DFT results

monoclinic RbCuFe$_2$Br$_8$ (C2/m) / r²SCAN+U+rVV10 / electron effective mass: 3.60 mₑ
rhombohedral RbInI$_2$ (R$\bar{3}$m) / r²SCAN with spin–orbit coupling / valence-band spin-splitting energy: 0.00 meV / spin-splitting parameter α of the valence band: 0.00 eV Å / energy separation of the spin-split conduction bands: 0.00 meV / k-linear conduction-band spin-splitting coefficient: 0.00 eV Å
tetragonal TaMo$_8$ (I4/mmm) / r²SCAN (remark: metallic, and in good metals electrons carry most of the heat) / bulk modulus divided by modulus of rigidity: 2.14 / longitudinal acoustic velocity: 6.25 km s⁻¹ / sound velocity v$_T$ (shear mode): 3.36 km s⁻¹ / average elastic wave velocity v$_m$: 3.75 km s⁻¹ / Debye temperature: 444 K / lower limit of lattice thermal conductivity: 1.1 W m⁻¹ K⁻¹
Rb3Na2GaF9 (P-3m1) / r²SCAN / number of 2p electrons per fluorine atom in filled states: 5.7 / band center ε_2p − E$_F$ of occupied F states: -1.19 eV
hexagonal Zr$_6$RuSi$_2$ (P$\bar{6}$2m) / r²SCAN / imaginary part of the interband dielectric function at 3 eV: 16 / imaginary part of the interband dielectric function at 5 eV: 11
tetragonal HfPdAg (I4mm) / r²SCAN / optical dielectric constant (real part, 633 nm): 11 / imaginary permittivity ε″ at 633 nm: 13
trigonal Rb$_3$AgPd$_2$F$_9$ (P$\bar{3}$m1) / r²SCAN / Pd–F nearest-neighbor distance: 2.10 Å / Ag–F nearest-neighbor distance: 2.24 Å / Rb–F nearest-neighbor distance: 3.03 Å
orthorhombic K$_2$As$_3$ (Fmmm) / r²SCAN+rVV10 shifted to the HSE06 gap / refractive index along the a axis at 589 nm: 2.05 / real part of the refractive index for E ∥ b at 589 nm: 1.87 / RI at 589 nm (along c): 1.00